Crystal & Case & Method & Remark & Result \\
\hline
V_O + NH complex near the a-Al2O3/a-In3GaZn2O8 interface & 0.4 Å from interface 1 on the amorphous In3GaZn2O8 side & HSE06 & one site in one model; a metastable level; the glass itself may hold the carrier; the passivant doesn't stay bonded at the defect; includes a wider rearrangement of the stack; its depth differs with its charge; this method missed its lab check & +4/+3 CTL referenced to the VBM of amorphous In3GaZn2O8 0.87 eV \\
C_O with added H near the a-HfO2/a-In3GaZn2O8 interface & 2.5 Å from interface 1 on the amorphous In3GaZn2O8 side & TASK & one site in one model; a metastable level in HSE06; the glass itself may hold the carrier; includes a wider rearrangement of the stack; the same calculation in HSE06 missed its lab check & +2/+1 CTL referenced to the VBM of amorphous In3GaZn2O8 1.99 eV \\